{"formula": "NbNi₂Si", "sg": "Pmn2₁", "xc": "DFT (r2SCAN)", "crystallographic density D_x [g/cm³]": 7.84, "decomposition energy (negative if stable) [meV atom⁻¹]": 81, "atomisation energy per atom [eV atom⁻¹]": 5.65, "total DOS at the Fermi energy [per eV per atom]": 0.57}
{"formula": "ordered Cs₀.₈₇₅Li₀.₁₂₅Sn", "sg": "Pa3̄", "xc": "DFT (r2SCAN)", "crystallographic density D_x [g/cm³]": 4.10, "decomposition energy (negative if stable) [meV atom⁻¹]": -4, "atomisation energy per atom [eV atom⁻¹]": 2.43}
{"formula": "Na2MgSc2Te5", "sg": "P3m1", "xc": "r2SCAN+rVV10", "crystallographic density D_x [g/cm³]": 4.69, "decomposition energy (negative if stable) [meV atom⁻¹]": 20, "atomisation energy per atom [eV atom⁻¹]": 3.82}
{"formula": "InTlCaSb₂", "sg": "R3̄m", "xc": "r2SCAN+rVV10", "crystallographic density D_x [g/cm³]": 6.15, "decomposition energy (negative if stable) [meV atom⁻¹]": 83, "atomisation energy per atom [eV atom⁻¹]": 3.00, "total DOS at the Fermi energy [per eV per atom]": 0.11}
{"formula": "zinc-blende Ge₀.₅Si₀.₅", "xc": "DFT (r2SCAN)", "crystallographic density D_x [g/cm³]": 3.92, "atomisation energy per atom [eV atom⁻¹]": 4.26}
{"formula": "Ni₂Gd₂O₅", "sg": "P1̄", "xc": "r2SCAN+U", "crystallographic density D_x [g/cm³]": 7.45, "decomposition energy (negative if stable) [meV atom⁻¹]": 96}
{"formula": "HfLa₂O₄", "sg": "C2/m", "xc": "DFT (r2SCAN)", "crystallographic density D_x [g/cm³]": 6.99, "decomposition energy (negative if stable) [meV atom⁻¹]": 58, "atomisation energy per atom [eV atom⁻¹]": 7.08, "total DOS at the Fermi energy [per eV per atom]": 0.00}
{"formula": "InYBa₃Sb₄", "sg": "C2/m", "xc": "DFT (r2SCAN)", "crystallographic density D_x [g/cm³]": 5.48, "decomposition energy (negative if stable) [meV atom⁻¹]": 79, "atomisation energy per atom [eV atom⁻¹]": 3.65}
{"formula": "Mn2HfSe4", "sg": "Cmmm", "xc": "DFT (r2SCAN)", "crystallographic density D_x [g/cm³]": 6.30, "decomposition energy (negative if stable) [meV atom⁻¹]": 38, "atomisation energy per atom [eV atom⁻¹]": 4.44}
{"formula": "Cu₃Na₃O₄", "sg": "P1̄", "xc": "r2SCAN+U", "crystallographic density D_x [g/cm³]": 4.39, "decomposition energy (negative if stable) [meV atom⁻¹]": 27}
{"formula": "Sc₂O₃", "sg": "Pbcn", "case": "without spin polarization", "xc": "DFT (r2SCAN)", "crystallographic density D_x [g/cm³]": 4.06, "atomisation energy per atom [eV atom⁻¹]": 7.10, "experiment": "Sc2O3 (Ia-3): cohesive energy 7.07 eV per atom (heats of formation); Sc2O3 (body-centred cubic, Ia-3): density 3.864 g/cm³"}
{"formula": "YScO₄", "sg": "C2/m", "case": "without spin polarization", "xc": "DFT (r2SCAN)", "crystallographic density D_x [g/cm³]": 4.67, "atomisation energy per atom [eV atom⁻¹]": 6.41}
{"formula": "Rh₂S₃", "sg": "R3̄c", "xc": "DFT (r2SCAN)", "crystallographic density D_x [g/cm³]": 6.14, "decomposition energy (negative if stable) [meV atom⁻¹]": -24, "atomisation energy per atom [eV atom⁻¹]": 4.56, "experiment": "Rh2S3 (Pbcn): density 6.4 g/cm³ (298 K), cohesive energy 4.61 eV per atom"}
{"formula": "Mn2SiO5", "sg": "P-1", "xc": "r2SCAN+U", "crystallographic density D_x [g/cm³]": 4.37, "decomposition energy (negative if stable) [meV atom⁻¹]": 80}
{"formula": "Nb₂MgN₄", "sg": "P3", "xc": "DFT (r2SCAN)", "crystallographic density D_x [g/cm³]": 4.56, "decomposition energy (negative if stable) [meV atom⁻¹]": 138, "atomisation energy per atom [eV atom⁻¹]": 5.87, "total DOS at the Fermi energy [per eV per atom]": 0.16}
{"formula": "Bi₂AgTe₄", "sg": "P1̄", "xc": "r2SCAN+rVV10", "crystallographic density D_x [g/cm³]": 7.73, "decomposition energy (negative if stable) [meV atom⁻¹]": 25, "atomisation energy per atom [eV atom⁻¹]": 2.79}